First-principles data

initially unpassivated 4H-SiC(112̄0) with 7.5 nm⁻² adsorbed S, reaction H2S(g) → S(surface) + H2(g), simulation cell with a 1.07 nm² cross-section parallel to the surface
functional: (RPA+rSE)@PBEsol//r2SCAN+rVV10
remark: r2SCAN+rVV10 missed its lab check on metals
average ΔE of reaction over the coverage range from zero to the present coverage: -1.44 eV

hydroxylated wurtzite ZnO(0001), with 5.6 bridging OH per nm², surface O atom (bonded to Zn, and to Si of the adsorbate; accepting an H bond from O; 0.6 Å above the adsorbate-free surface's top heavy atom) beside reacted SiH3(NiPr2) (split into C6H16NSi (on O) and H (on Zn)), coverage 0.92 per nm²
functional: r2SCAN ΔSCF on r2SCAN+rVV10 geometries
remark: its lab check passed, but had no case like this; the slab has an unscreened polarization field; other products may be lower
final-state (screening) contribution to the O 1s binding energy shift from the substrate line: 0.82 eV

amorphous indium zinc oxide with an atomic In:Zn ratio of 2:1, O atom (neighbours Zn at 2.04 Å (which has 4 O), In at 2.14 Å (6 O), In at 2.17 Å (6 O), In at 2.21 Å (6 O)), quenched structure 8, no defects, broadening of 1 eV, energy axis shifted so the ZnO peak matches experiment
functional: r2SCAN with half a core hole
remark: not checked against measurements; a learned potential made the glass
cross section at the 1st of 4 maxima in the O K-edge NEXAFS spectrum: 0.96 Mb
O K-edge XAS peak cross-section (peak 2 of 4): 0.83 Mb
oxygen K-edge X-ray absorption cross section at peak 3 of 4: 1.02 Mb
σ_abs at the 4th of 4 O K-edge maxima: 0.85 Mb

hafnon (HfSiO₄), Y_{Hf}–La_{Hf} complex, lowest-energy configuration for each charge state
functional: HSE06
remark: the supercell may bias an open shell's anisotropy; not checked against measurements
E_f(strained) − E_f(unstrained) for q = -1 at EF = E_VBM, hydrostatic ΔV/V0 = -1.5%: 578 meV
E_f(strained) − E_f(unstrained) for q = -1 at EF = E_VBM, hydrostatic ΔV/V0 = +1.5%: -574 meV
formation energy at -2% (001) biaxial strain relative to the unstrained crystal, charge state -1, Fermi level at the valence band maximum: 985 meV
strain-induced shift in formation energy for the lowest-energy defect orientation, uniaxial stress along [100], -1% strain, q = -1, EF = E_VBM: 208 meV
strain-induced shift in formation energy for the lowest-energy defect orientation, uniaxial stress along [100], +1% strain, q = -1, EF = E_VBM: -233 meV